DFT results

We ran DFT-HSE06 on the Zr-Ni compound Zr2Ni7 in C2/m and found that its density of electronic states g(E) within roughly 0.2 eV on either side of the Fermi level is 0.513 states/eV per atom.